DFT results

1. Ra2ZnWO6 in P63mc: HSE06 calculated bandgap 4.71 eV